We ran harmonic transition-state theory on rev-vdW-DF2 on the reaction C2* → 2 C* on Si-terminated tetragonal WSi2(112) (remark: this method missed its lab check on barriers; the surface itself rearranges) and found that its log10 k_fwd (s⁻¹) at 200 °C is -5.3, its log10 k_fwd (s⁻¹) at 300 °C is -2.0, its log10 k_fwd (s⁻¹) at 400 °C is 0.2 and its common logarithm of the rate constant of the back reaction in s⁻¹ per site, at 300 °C and unit coverages is 0.3.
When bcc Mo Σ17 (1 -5 5)/(-7 -1 1) asymmetric grain boundary (61.9°) with interstitial O (site ranked 2 of 60 from the most stable by a learned potential, 0.71 solute atoms per nm²) is calculated with r²SCAN (remark: not checked against measurements), the segregation energy vs. lowest-energy bulk site in Mo (E_seg < 0: bound) is -2.47 eV.
When F_O in wurtzite beryllia is calculated with r²SCAN (remark: this charge state isn't settled; may be far off, from a poor partition), the Bader charge of the F atom in charge state -3 is -1.02 e.
When an H atom (neighbours Zn at 1.65 Å (which has 3 O), Zn at 1.69 Å (3 O); nearest O at 2.69 and 2.83 Å) at an O vacancy holding one H (charge -1; as H on metal; the missing O was bonded to 1 In, 1 Ga and 2 Zn; nearest metals Zn at 1.9 Å, Zn at 1.9 Å, In at 2.5 Å, Ga at 2.9 Å and In at 3.4 Å) in amorphous phase of In-Ga-Zn-O with 1:1:2 cation stoichiometry is calculated with LAK on r²SCAN geometries (remark: such values missed their lab check, which had only other elements; a learned potential made the glass; it may ionize in a larger cell; metals trap two of the electrons, and in HSE06 such forms are almost never as stable as charge +1; includes a lasting rearrangement of the glass), the ²H quadrupole coupling constant C_Q is 0.062 MHz and the EFG tensor asymmetry is 0.55.
We ran LAK ΔSCF on r²SCAN geometries on a Zn atom (neighbours O at 2.02, 2.03 and 2.12 Å; H at 1.66 Å; nearest metal Zn at 2.80 Å; 1.54 Å from the defect) at an O vacancy holding one H (charge +1; as H on metal; the missing O was bonded to 1 In and 2 Zn; nearest metals Zn at 1.5 Å, Zn at 1.6 Å, In at 2.5 Å, Ga at 2.9 Å and Zn at 3.4 Å) in reduced-density amorphous InGaZnO4 (ρ = 5.53 g cm⁻³) (remark: not checked against measurements; a learned potential made the glass; without the cell's charged background, about 0.2 eV higher per unit of positive charge) and found that its XPS chemical shift ΔEb of the Zn 2p level relative to its mean in the defect-free film is 0.44 eV.
We ran r²SCAN+rVV10 on atomic F adsorbed on fluorinated monoclinic ZrO2(001), with 7.5 bridging F per nm² (coverage 0.93 per nm²) and found that its deformation energy of the surface is 1.46 eV, its interaction energy between the deformed adsorbate and the deformed surface is -3.64 eV, its nonlocal dispersion contribution to the adsorption energy is -0.09 eV, its change in zero-point energy upon adsorption is 0.05 eV and its ω_max of the adsorbate (harmonic) is 602 1/cm.
We ran r²SCAN+rVV10 on one H2 molecule + free-standing holey graphene (six-atom ring vacancy, 6 rim atoms each decorated with a single H) (in its physisorption well) and found that its maximal single-atom displacement in the host sheet is 0.03 Å and its net magnetic moment is 0.00 μ_B.
We ran PBE0-D3(BJ) on the gas-phase reaction TaCl4(OPh) → TaCl4 + OPh (remark: not checked against measurements) and found that its reaction enthalpy for bond cleavage at 298 K is 304.5 kJ/mol and its reaction entropy at 298 K and 1 bar is 182 J/(mol K).
We ran r²SCAN + T-matrix and Boltzmann transport on In_Ga in GaSb (gallium antimonide) (neutral, 1e20 defects/cm³) (remark: this method missed its lab check) and found that its lattice thermal conductivity at 300 K with defect scattering from the mass difference only is 31.6 W/mK and its lattice thermal conductivity κL at 300 K including only the force-constant perturbation of the defect is 31.9 W/mK.
When a 2-atom W cluster on the bare α-Al2O3(0001) surface (unreacted with the surface) is calculated with r²SCAN+rVV10 (remark: this method missed its lab check; the heaped form may be barely stable, or a saddle), the energy of the heaped or upright form less the flat-lying form is 1.24 eV.
When an N atom (bonded to 2 C and Zr, and to Si of the surface; one of 2 alike) of intact adsorbed Zr(NMe2)4 on clean Si(100)-p(2×2) surface with asymmetric dimers (coverage 0.85 per nm²) is calculated with PBEsol ΔSCF on r²SCAN+rVV10 geometries (remark: not checked against measurements), the N 1s CLS (reference: N coordinated to 2 C and 1 Zr in a free Zr(NMe2)4 molecule) is 1.27 eV.
We ran ωB97M-V/SMD//B3LYP-D4 with 12 explicit outer waters and a learned potential's vibrations on the aqueous conversion of [Cu(CH4N2S)(H2O)5]²⁺ (octahedral, doublet, ligand bound by 1 S) to [Cu(CH4N2S)(H2O)4]²⁺ (square pyramidal, doublet, ligand bound by 1 S) (balanced by liquid water; ligand, in any protonation state: thiourea) (remark: not checked against measurements; unsure by about 10 kJ/mol) and found that its standard Gibbs energy change at 25 °C is 16.0 kJ/mol.
We ran GGA-PBEsol on the tetragonal (P42/nmc) phase of ZrO2 doped with Cd on 6.25% of cation sites, with 3.12% of the O sites vacant for charge compensation (stress-free, one quasi-random Zr30Cd2O62 cell) (remark: not checked against measurements) and found that its shortest pseudocubic lattice parameter is 5.084 Å, its intermediate edge length of the pseudocubic cell is 5.089 Å and its longest cell edge in the pseudocubic setting is 5.160 Å.
When H3O⁺-mediated hydrolytic cleavage of the Si–Si bond in the silicon model cluster Si(SiH3)(OH)2-SiH3 in aqueous acid (3 further explicit waters, etchant at 1 mol/L, direct path with no adduct) is calculated with DLPNO-CCSD(T)/CBS//B3LYP-D4 plus ωB97M-V/SMD solvation (remark: this method missed its lab check; probably too high, as the hydronium must stay beside the bond), the relative Gibbs energy of the pre-reactive complex (25 °C, separated reactants as zero) is 32.3 kJ/mol, the activation free energy with respect to the isolated reactants at 25 °C (Si–Si scission with Si–O formation and 3 H transfers) is 150.5 kJ/mol and the relative free energy of the product complex (PC) at 25 °C, with the sum of the isolated reactants set to zero is -62.9 kJ/mol.
When gaseous Fe(CO)4(NH3) (name: amminetetracarbonyliron) is calculated with ωB97X-D3(BJ), the net atomic charge of iron in the Hirshfeld scheme is -0.08 e, the least positive Hirshfeld partial charge among the CO ligands is -0.07 e, the most positive carbonyl ligand charge (Hirshfeld) is 0.00 e and the Hirshfeld ligand charge q(NH₃) is 0.30 e.
When the tetragonal (P42/nmc) phase of ZrO2 doped with Sr on 6.25% of cation sites, with 3.12% of the O sites vacant for charge compensation (clamped to the polar phase's (001) plane at -2% biaxial strain, in its own lowest orientation, one quasi-random Zr30Sr2O62 cell) is calculated with r²SCAN (remark: the same calculation in r2SCAN+rVV10 missed its lab check), the mean strain-clamped static permittivity, electronic plus ionic is 47.9, the strain-clamped static relative permittivity normal to the film, fourfold axis perpendicular to the film normal is 71.7, the ε_min^S (static, smallest principal value) is 23.0, the second-largest principal static permittivity at constant strain is 38.8 and the greatest principal value of the static relative permittivity tensor at zero strain change is 81.9.